Calculations on an O atom (bonded to 4 In; 3.74 Å from the defect) at interstitial H (charge -1; as a hydroxyl; nearest metals In at 2.5 Å, In at 2.6 Å, In at 2.7 Å, In at 2.8 Å and In at 2.9 Å) in amorphous In2O3 with r²SCAN (remark: such values missed their lab check; a learned potential made the glass; it may ionize in a larger cell; metals trap two of the electrons, and in HSE06 such forms are almost never as stable as charge +1; includes a lasting rearrangement of the glass) yield a ¹⁷O quadrupolar coupling constant C_Q of 2.40 MHz and an asymmetry parameter η of the electric field gradient tensor of 0.55.

With HSE06 on r²SCAN geometries, we obtain for an O atom (bonded to 1 In and 2 Zn at 1.88 to 2.05 Å) in amorphous In-Zn-O with In:Zn = 2:1 (defect-free, melt-quenched sample 8) (remark: such values missed their lab check; a learned potential made the glass) a ¹⁷O quadrupolar coupling constant C_Q of 4.97 MHz.

Calculations on an O atom (bonded to 2 In and 2 Zn; 3.20 Å from the defect) at interstitial H (charge -1; as a hydroxyl; nearest metals In at 2.4 Å, Zn at 2.5 Å, Zn at 2.5 Å, In at 2.6 Å and Zn at 3.4 Å) in amorphous In-Zn-O with In:Zn = 1:2 with HSE06 on r²SCAN geometries (remark: such values missed their lab check; a learned potential made the glass; it may ionize in a larger cell; metals trap two of the electrons, and in HSE06 such forms are almost never as stable as charge +1) yield a ¹⁷O quadrupolar coupling constant C_Q of -2.64 MHz.

Calculations on an O atom (bonded to 4 Zn; 3.52 Å from the defect) at interstitial H (charge -1; as a hydroxyl; nearest metals Zn at 2.2 Å, Zn at 2.3 Å, Zn at 2.4 Å, Zn at 2.4 Å and Zn at 2.5 Å) in amorphous In-Zn-O with In:Zn = 1:5 with HSE06 on r²SCAN geometries (remark: such values missed their lab check; a learned potential made the glass; metals trap two of the electrons, and in HSE06 such forms are almost never as stable as charge +1; includes a lasting rearrangement of the glass) yield a ¹⁷O quadrupolar coupling constant C_Q of 2.28 MHz.

Calculations on an O atom (bonded to 2 In and 2 Ga at 1.99 to 2.20 Å) in amorphous In-Ga-O with In:Ga = 2:1 (defect-free, melt-quenched sample 4) with HSE06 on r²SCAN geometries (remark: such values missed their lab check; a learned potential made the glass) yield a ¹⁷O quadrupolar coupling constant C_Q of -2.82 MHz.

With r²SCAN, we obtain for an O atom (bonded to 2 In and 2 Zn at 1.93 to 2.26 Å) in amorphous In-Zn oxide (In:Zn = 1:1) (defect-free, quenched sample 6) (remark: such values missed their lab check; a learned potential made the glass) a ¹⁷O quadrupolar coupling constant C_Q of 2.56 MHz and an asymmetry parameter η of the electric field gradient tensor of 0.57.

Calculations on an O atom (bonded to 4 In; 3.26 Å from the defect) at an O vacancy (charge 0; the missing O was bonded to 4 In; nearest metals In at 1.5 Å, In at 2.2 Å, In at 2.2 Å, In at 2.5 Å and In at 3.7 Å) in amorphous In-Ga-O with In:Ga = 3:1 with HSE06 on r²SCAN geometries (remark: such values missed their lab check; a learned potential made the glass; the sign means little, as η is near 1) yield a ¹⁷O quadrupolar coupling constant C_Q of -1.95 MHz.

With HSE06 on r²SCAN geometries, we obtain for an O atom (bonded to 2 In and 1 Ga; 3.95 Å from the defect) at an O vacancy with one H 2.2 Å away (charge -1; as H on metal; the missing O was bonded to 4 In; the metals nearest to the vacant site are In at 1.8 Å, In at 2.0 Å, In at 2.4 Å, In at 2.6 Å and In at 3.7 Å) in a-InGaZnO (In:Ga:Zn = 3:1:1) (remark: such values missed their lab check; a learned potential made the glass; it may ionize in a larger cell; metals trap two of the electrons, and in HSE06 such forms are almost never as stable as charge +1) a ¹⁷O quadrupolar coupling constant C_Q of 5.27 MHz.